DFT results

## one Sc atom on free-standing graphene with a divacancy whose 4 rim atoms are replaced by N and O in turn
r²SCAN+rVV10 results
remark: not checked against measurements; leaving the opening costs more
ΔE‡ for passage through the sheet, relative to the landing site: 0.71 eV

## V adatom on free-standing 1H-phase MoS₂ monolayer with three missing S columns about a single ring
RPBE on r²SCAN+rVV10 geometries results
remark: not checked against measurements; leaving the opening costs more
ΔE‡ for passage through the sheet, relative to the landing site: 1.77 eV

## one S atom on suspended monolayer hexagonal BN with a tetravacancy of one N and its three bonded neighbours
r²SCAN+rVV10 results
remark: r2SCAN+rVV10 missed the one such barrier measured; bonds of the sheet break open; the top is no saddle, but the path's highest minimum; only between two bound sites, not for getting free; leaving the opening costs more
activation barrier for migration from the landing site through the 2D layer: 0.00 eV
through-sheet barrier measured from the most strongly bound site: 0.03 eV

## 1T-HfSe₂ monolayer, free-standing, with adjacent upper-face and lower-face Se vacancies at minimum separation and one Zr atom
HSE06+rVV10 on r²SCAN+rVV10 geometries results
remark: not checked against measurements; the empty opening is metastable; assumes that the spin changes freely
ΔE‡ for passage through the sheet, relative to the landing site: 1.24 eV
activation energy for penetration of the sheet from its lowest-energy site: 1.29 eV

## single Zn atom on S-deficient freestanding monolayer 1T-TiS₂, one S atom removed from the top surface
RPBE on r²SCAN+rVV10 geometries results
remark: not checked against measurements; assumes that the spin changes freely
energy barrier for penetration through the sheet from above, measured from the landing site: 1.94 eV
penetration barrier from below, relative to the landing site: 1.56 eV

## one Br atom on free-standing graphene with a divacancy rebuilt as three pentagons and three heptagons
HSE06-D3(BJ) on r²SCAN+rVV10 geometries results
remark: r2SCAN+rVV10 missed the one such barrier measured; bonds of the sheet break open; the atom probably desorbs more easily than it passes; partly strain, at r2SCAN+rVV10's lattice constant
activation barrier for migration from the landing site through the 2D layer: 8.79 eV

## one Sr atom on free-standing monolayer 1H-MoS2 with two neighbouring empty S columns
HSE06+rVV10 on r²SCAN+rVV10 geometries results
remark: not checked against measurements; assumes that the spin changes freely
ΔE‡ for passage through the sheet, relative to the landing site: 4.22 eV

## single In adatom on suspended graphene with one C vacancy, biaxially stretched by 2%
RPBE on r²SCAN+rVV10 geometries results
remark: not checked against measurements; assumes that the spin changes freely
ΔE‡ for passage through the sheet, relative to the landing site: 3.34 eV

## individual Zn atom on a free-standing 1H-MoTe₂ monolayer in which O occupies one Te site of the upper Te plane
RPBE on r²SCAN+rVV10 geometries results
remark: not checked against measurements; assumes that the spin changes freely
energy barrier for penetration through the sheet from above, measured from the landing site: 2.64 eV
penetration barrier from below, relative to the landing site: 2.66 eV

## one Mn atom on free-standing monolayer 1H-MoSe2 with two neighbouring empty Se columns
RPBE on r²SCAN+rVV10 geometries results
remark: not checked against measurements; the path didn't fully converge; a trap on the path costs more to leave; assumes that the spin changes freely; leaving the opening costs more
ΔE‡ for passage through the sheet, relative to the landing site: 0.36 eV

## single Ca atom on Se-deficient freestanding monolayer 1T-HfSe₂, one Se atom removed from the top surface
HSE06+rVV10 on r²SCAN+rVV10 geometries results
remark: not checked against measurements; may not be converged
energy barrier for penetration through the sheet from above, measured from the landing site: 3.29 eV
penetration barrier from below, relative to the landing site: 2.80 eV

## single Ca atom on freestanding 1H-MoTe₂ monolayer with an Te divacancy formed by removing the top and bottom Te atoms of one column
rev-vdW-DF2 on r²SCAN+rVV10 geometries results
remark: not checked against measurements; assumes that the spin changes freely; leaving the opening costs more
ΔE‡ for passage through the sheet, relative to the landing site: 1.25 eV